{"compound": "InCrO3", "space_group": "R-3", "system": "at 300 K", "method": "r2SCAN+U", "wavenumber below which modes carry 50% of the heat in a polycrystal with 100 nm grains [cm⁻¹]": 95, "wavenumber below which modes carry 90% of the heat in a polycrystal with 100 nm grains [cm⁻¹]": 249}